DFT results

formula	space group	functional	bulk modulus B$_0$ [GPa]
hydroxyl topaz (Al$_2$H$_2$O$_6$Si)	Pnma	LAK	168